{"formula": "Ti₂MoN₃", "sg": "#166", "xc": "r²SCAN", "formation energy from the elements [eV atom⁻¹]": -1.37}